Crystal; Symmetry; Method; Result
YHfP2; R-3m, rhombohedral; DFT-r2SCAN; "4d-projected local density of states at the Fermi level per eV per yttrium atom 0.36; 5d-projected local density of states at the Fermi level per eV per hafnium atom 0.70; 3p-projected local density of states at the Fermi level per eV per phosphorus atom 0.11"
Ba3Sr3Ca; C2/m; DFT-r2SCAN; "5d-projected local density of states at the Fermi level per eV per barium atom 1.12; 4d-projected local density of states at the Fermi level per eV per strontium atom 0.81; 3d-projected local density of states at the Fermi level per eV per calcium atom 0.53"
HfTiC; C2/m; DFT-r2SCAN; "5d-projected local density of states at the Fermi level per eV per hafnium atom 0.59; 3d-projected local density of states at the Fermi level per eV per titanium atom 0.89; 2p-projected local density of states at the Fermi level per eV per carbon atom 0.067"
HfTi2Se; Cmcm, orthorhombic; DFT-r2SCAN; "5d-projected local density of states at the Fermi level per eV per hafnium atom 0.41; 3d-projected local density of states at the Fermi level per eV per titanium atom 0.85; 4p-projected local density of states at the Fermi level per eV per selenium atom 0.023"
Ba3Ir4Sn16; I4/mmm, tetragonal; DFT-r2SCAN; "5d-projected local density of states at the Fermi level per eV per barium atom 0.32; 5d-projected local density of states at the Fermi level per eV per iridium atom 0.47; 5s-projected local density of states at the Fermi level per eV per tin atom 0.065; 5p-projected local density of states at the Fermi level per eV per tin atom 0.43"
La5Si3N; I4/mcm, tetragonal; DFT-r2SCAN; "5d-projected local density of states at the Fermi level per eV per lanthanum atom 0.89; 4f-projected local density of states at the Fermi level per eV per lanthanum atom 0.068; 3p-projected local density of states at the Fermi level per eV per silicon atom 0.12; 2p-projected local density of states at the Fermi level per eV per nitrogen atom 0.069"
BaSrMnCu2As2O2; I4mm; DFT-r2SCAN; 2p-projected local density of states at the Fermi level per eV per oxygen atom 0.063
Pd8P; I4/mmm, tetragonal; DFT-r2SCAN; "4d-projected local density of states at the Fermi level per eV per palladium atom 1.20; 3p-projected local density of states at the Fermi level per eV per phosphorus atom 0.30"
YSc2Al6; P6/mmm, hexagonal; DFT-r2SCAN; "4d-projected local density of states at the Fermi level per eV per yttrium atom 0.55; 3d-projected local density of states at the Fermi level per eV per scandium atom 0.64; 3p-projected local density of states at the Fermi level per eV per aluminum atom 0.18"
CoIr; P2/m; DFT-r2SCAN; "3d-projected local density of states at the Fermi level per eV per cobalt atom 0.97; 5d-projected local density of states at the Fermi level per eV per iridium atom 0.92"
Hf4Ir3Pd; Pm, monoclinic; DFT-r2SCAN; "5d-projected local density of states at the Fermi level per eV per hafnium atom 0.89; 5d-projected local density of states at the Fermi level per eV per iridium atom 0.27; 4d-projected local density of states at the Fermi level per eV per palladium atom 0.18"
MoPt4Cu; C2/m, monoclinic; DFT-r2SCAN; "4d-projected local density of states at the Fermi level per eV per molybdenum atom 1.06; 5d-projected local density of states at the Fermi level per eV per platinum atom 0.52; 3d-projected local density of states at the Fermi level per eV per copper atom 0.30"
Sc2SiP; Cmcm, orthorhombic; DFT-r2SCAN; "3d-projected local density of states at the Fermi level per eV per scandium atom 0.45; 3p-projected local density of states at the Fermi level per eV per silicon atom 0.19; 3p-projected local density of states at the Fermi level per eV per phosphorus atom 0.052"
Pd14CuIn; Amm2, orthorhombic; DFT-r2SCAN; "4d-projected local density of states at the Fermi level per eV per palladium atom 1.13; 3d-projected local density of states at the Fermi level per eV per copper atom 0.15; 5s-projected local density of states at the Fermi level per eV per indium atom 0.098; 5p-projected local density of states at the Fermi level per eV per indium atom 0.19"
SrIrSb; Pnma, orthorhombic; DFT-r2SCAN; "4d-projected local density of states at the Fermi level per eV per strontium atom 0.33; 5d-projected local density of states at the Fermi level per eV per iridium atom 0.64; 5s-projected local density of states at the Fermi level per eV per antimony atom 0.040; 5p-projected local density of states at the Fermi level per eV per antimony atom 0.43"
Cu5Ag2; C2/m, monoclinic; DFT-r2SCAN; "3d-projected local density of states at the Fermi level per eV per copper atom 0.095; 4d-projected local density of states at the Fermi level per eV per silver atom 0.047"